Simulation summary

At the HSE level, a Sb_Ga center in gallium monophosphide (charge -1, spin 1/2, about C3v symmetry, nucleus: P with 4 Ga at 2.36 to 2.37 Å, 6.65 Å from the atom with the most spin, mean of 3 alike) (remark: the isotropic part lacks core polarization) shows a ³¹P Fermi contact hyperfine constant of 30.5 MHz and an anisotropic part of the ³¹P hyperfine tensor, (A∥ − a_iso)/2 of 2.21 MHz.